Calculated properties

amorphous SiO2 with 4.1 OH per nm², RuO4 adsorbed on a full inhibitor layer of methanesulfonic acid (bound by MeSO3H + OH* → CH3SO3* + H2O; 3.4 per nm²), 1.45 nm² cell
functional: rev-vdW-DF2//r²SCAN+rVV10
remark: not checked against measurements; one patch of a glass that a learned potential made; the slab has a lower form
molecular ΔE_ads (negative for binding): -0.40 eV

clean copper (111) surface, tricarbonyl(2,3-dimethylbutadiene)ruthenium adsorbed on a full inhibitor layer of ethanol (bound by EtOH → C2H5O* + ½ H2; 4.7 per nm²), less one molecule per cell,, 1.48 nm² cell
functional: r²SCAN+rVV10
remark: not checked against measurements
molecular ΔE_ads (negative for binding): -0.73 eV

amorphous Al2O3 with 7.2 OH per nm², 1-hexene adsorbed, 1.11 nm² cell
functional: HSE06-D3(BJ)//r²SCAN+rVV10
remark: not checked against measurements; one patch of a glass that a learned potential made; the slab has a lower form
molecular ΔE_ads (negative for binding): -0.85 eV

clean TiN(100), tricarbonyl(trimethylenemethane)ruthenium adsorbed on a full inhibitor layer of bis(dimethylamino)dimethylsilane (bound by SiMe2(NMe2)2 → SiC4H12N* + C2H6N*; 1.1 per nm²), less one molecule per cell,, 1.78 nm² cell
functional: optB88-vdW//r²SCAN+rVV10
remark: not checked against measurements; its electronic state is in doubt; the adsorbed precursor has a lower state, perhaps behind a barrier
molecular ΔE_ads (negative for binding): -0.96 eV